{"formula": "cubic NiAgK2F6", "sg": "Fm-3m", "xc": "DFT (PBE)", "cell volume per atom [A^3/atom]": 15.1}
{"formula": "orthorhombic CoCrB2", "sg": "Pmn21", "xc": "SevenNet-l3i5 (machine-learned potential)", "GH [GPa]": 98.36, "Hill-averaged Young's modulus [GPa]": 260.8}